Computed values

Ga6P2AsSb3 [P3m1] was studied in PET-MAD-S 1.6 (machine-learned potential), where its incompressibility equals 59 GPa.
Rb6H4IBr [C2/m] was studied in DD-r²SCANH, where its calculated minimum direct energy gap equals 5.981 eV.